{"formula": "H-terminated diamond(111) with a single H on every uppermost C atom", "case": "etch step (*C)3CH + HCl(g) → (*C)2CHCl + *CH (HCl breaking the C-C back bond), 0.88 nm² cell", "xc": "RPBE//r2SCAN+rVV10", "remark": "not checked against measurements", "E_ads of the reactant (negative if bound) [eV]": 0.04}
{"formula": "bare monoclinic ZrO2(-111)", "case": "C atom (in C2F3O2; bonded to 2 O and C) of reacted CF3COOH (split into C2F3O2 (on Zr) and H (on O)), coverage 0.75 per nm²", "xc": "HSE06 ΔSCF on r2SCAN+rVV10 geometries", "remark": "not checked against measurements; other products may be lower; less sure, as electrons probably drifted into a level that the hole pulls down", "C 1s core-electron binding energy shift (ΔCEBE) relative to C bound to 2 O and C in an isolated CF₃COOH molecule [eV]": -2.21}